Simulation summary

With optB88-vdW, we obtain for PdPtIn2 in P4/mmm a mean atomic volume of 18 A^3/atom.